| Formula | Space group | System | Method | Remark | Result |
|---|---|---|---|---|---|
| CuAuPt2 | P63/mmc, no. 194 | - | HSEsol | - | electronic DOS in a window of about ±0.2 eV centered on the Fermi energy 0.353 states/eV per atom |
| TiNbAlN | P-6m2 | (11-20) surface, 6.0 Å film | GAM | - | electronic DOS in a window of about ±0.2 eV centered on the Fermi energy 0.652 states/eV per atom |
| BiRu2O6 | P-31m, no. 162 | (11-20) facet, 5.2 Å thick layer | HSE06 | - | electronic DOS in a window of about ±0.2 eV centered on the Fermi energy 0.403 states/eV per atom |
| Ni4PdFe | C2/m, no. 12 | - | PBEsol | - | electronic DOS in a window of about ±0.2 eV centered on the Fermi energy 0.912 states/eV per atom; spin polarization ratio near the Fermi energy -65.98 %; arithmetic mean of the Voigt and Reuss shear moduli 98.69 GPa; Young's modulus E in the Hill approximation 257.4 GPa; maximum local spin moment 2.873 Bohr magnetons; Poisson's ratio νH in the Hill approximation 0.304 |
| ZnAg2Ca3 | P4/mmm, no. 123 | (101) facet, 13.8 Å thick layer | rev-vdW-DF2 | - | electronic DOS in a window of about ±0.2 eV centered on the Fermi energy 0.674 states/eV per atom |
| ordered Ta0.8Nb0.2Mo | P4/mmm, no. 123 | - | HSEsol | - | electronic DOS in a window of about ±0.2 eV centered on the Fermi energy 0.610 states/eV per atom |
| Hf5YN6 | C2/m, no. 12 | (010) facet, 9.6 Å thick layer | r2SCAN | - | electronic DOS in a window of about ±0.2 eV centered on the Fermi energy 0.426 states/eV per atom |
| Sn2Rh | - | (101)-oriented slab, approx. thickness 11 Å, Ge instead of the outermost Sn | HSE06 | - | electronic DOS in a window of about ±0.2 eV centered on the Fermi energy 0.406 states/eV per atom |
| Cu3Au-type Pd3Mn | - | (111) facet, 11.1 Å thick layer | r2SCAN | doubtful | electronic DOS in a window of about ±0.2 eV centered on the Fermi energy 0.826 states/eV per atom |
| RuCu2Al3 | P4/mmm | - | r2SCAN+rVV10 | - | electronic DOS in a window of about ±0.2 eV centered on the Fermi energy 0.176 states/eV per atom |
| Sn2Se3 | R-3m, no. 166 | two-dimensional crystal, 3 ML | mTASK | - | electronic DOS in a window of about ±0.2 eV centered on the Fermi energy 0.295 states/eV per atom |
| Au2Ca3Sr4 | C2/m, no. 12 | - | AM05 | - | electronic DOS in a window of about ±0.2 eV centered on the Fermi energy 0.846 states/eV per atom |
| PdSr2 | I4/mcm, no. 140 | (101) facet, 12.7 Å thick layer | r2SCAN+SOC | - | electronic DOS in a window of about ±0.2 eV centered on the Fermi energy 0.545 states/eV per atom |
| Ag3Pd | Pmmn, no. 59 | (100) facet, 7.0 Å thick layer | TASK | doubtful | electronic DOS in a window of about ±0.2 eV centered on the Fermi energy 0.291 states/eV per atom |
| Mn2Ni4Zn3 | C2/m | (100) surface, 11.2 Å film | r2SCAN | - | electronic DOS in a window of about ±0.2 eV centered on the Fermi energy 0.480 states/eV per atom; spin polarization ratio near the Fermi energy -25.49 %; maximum local spin moment 4.012 Bohr magnetons |
| AuIn2Sn2Sb | R-3m | (11-20) surface, 8.1 Å film | r2SCAN | - | electronic DOS in a window of about ±0.2 eV centered on the Fermi energy 0.530 states/eV per atom |
| Ru3W | I4/mmm, no. 139 | (100) facet, 7.6 Å thick layer | HSE06 | - | electronic DOS in a window of about ±0.2 eV centered on the Fermi energy 0.821 states/eV per atom |
| AlRh2Ta | P4/mmm, no. 123 | (110) facet, 6.1 Å thick layer | r2SCAN | doubtful | electronic DOS in a window of about ±0.2 eV centered on the Fermi energy 0.616 states/eV per atom |
| ordered Ba0.5Sr1.5Zn | P4mm, no. 99 | (110) facet, 5.5 Å thick layer | r2SCAN | doubtful | electronic DOS in a window of about ±0.2 eV centered on the Fermi energy 0.971 states/eV per atom |
| Ca5Zn4Ga | P4/mmm | (110) surface, 10.2 Å film | HSE06 | - | electronic DOS in a window of about ±0.2 eV centered on the Fermi energy 0.520 states/eV per atom |
| TaTi2C2N | P-3m1, no. 164 | - | WC | - | electronic DOS in a window of about ±0.2 eV centered on the Fermi energy 0.346 states/eV per atom |
| Ni2PtCo | I-4m2, no. 119 | (100) facet, 3.6 Å thick layer | HISS | doubtful: the cells may be in different spin or electronic states, so their differences needn't come from the stated change | electronic DOS in a window of about ±0.2 eV centered on the Fermi energy 0.325 states/eV per atom; spin polarization ratio near the Fermi energy -30.70 %; maximum local spin moment 2.505 Bohr magnetons |
| PtNb2 | - | (101)-oriented slab, approx. thickness 12 Å, V instead of the outermost Nb | HSE12s | - | electronic DOS in a window of about ±0.2 eV centered on the Fermi energy 0.637 states/eV per atom; spin polarization ratio near the Fermi energy -2.42 %; maximum local spin moment 2.485 Bohr magnetons |
| La9Ga4 | I4/m | (101) surface, 9.3 Å film | r2SCAN+D3(BJ)+SOC | - | electronic DOS in a window of about ±0.2 eV centered on the Fermi energy 1.079 states/eV per atom |
| MgYPdAu | - | (110) film, about 12 Å thick | PBEsol | - | electronic DOS in a window of about ±0.2 eV centered on the Fermi energy 0.617 states/eV per atom |
| GaRuV | I4mm, no. 107 | (100) facet, 10.5 Å thick layer | HSE06 | - | electronic DOS in a window of about ±0.2 eV centered on the Fermi energy 0.388 states/eV per atom |
| Ni3Si4 | R-3m, no. 166 | (11-20) facet, 5.4 Å thick layer | PBEsol | - | electronic DOS in a window of about ±0.2 eV centered on the Fermi energy 0.410 states/eV per atom |
| Ir3ZnGa2 | P4/mmm | (110) surface, 6.4 Å film | r2SCAN | - | electronic DOS in a window of about ±0.2 eV centered on the Fermi energy 0.535 states/eV per atom |
| TaHf2S5Te | Cm, no. 8 | - | r2SCAN+D3(BJ) | - | electronic DOS in a window of about ±0.2 eV centered on the Fermi energy 0.316 states/eV per atom |
| Ti2Ag | I4/mmm | - | r2SCAN+SOC | - | electronic DOS in a window of about ±0.2 eV centered on the Fermi energy 0.612 states/eV per atom; mean magnitude of the group velocity on the Fermi surface 3.656 10⁵ m/s |
| V8Ni | I4/mmm | (100) surface, 8.7 Å film | PBEsol | doubtful: the cells may be in different spin or electronic states, so their differences needn't come from the stated change | electronic DOS in a window of about ±0.2 eV centered on the Fermi energy 1.456 states/eV per atom |
| PtCo5Mn6 | Immm, no. 71 | (001) facet, 6.1 Å thick layer | PBEsol | - | electronic DOS in a window of about ±0.2 eV centered on the Fermi energy 1.226 states/eV per atom; spin polarization ratio near the Fermi energy 19.51 %; maximum local spin moment 3.432 Bohr magnetons |